Computed values

DFT-r2SCAN gives I trapped at a vacancy of Al in OsAl (Pm-3m) (I next to 8 Os and 6 Al) (remark: not checked against measurements; the lowest interstitial has a host atom off its site, which may take a high barrier to reach; the small cell strains the interstitial, raising its energy; the lone vacancy reconstructs, with one Os atom moved from its own site to a site of Al) a binding energy Eb between the vacancy and the I interstitial (zero-point vibrations omitted, positive if binding is favourable) of 8.77 eV and an interstitial I–vacancy binding energy including zero-point energy (positive = attractive) of 8.77 eV.